Calculated properties

Zn$_2$C [Fm$\bar{3}$m] / HSE / theoretical band gap: 0.84 eV
PbZnSe$_2$ [P3m1] / r²SCAN / theoretical band gap: 0.96 eV
BaPbZr$_2$O$_6$ [I4mm] / HSE / theoretical band gap: 4.77 eV
Li$_4$MnCo$_3$O$_8$ [R$\bar{3}$m] / HSE / theoretical band gap: 0.00 eV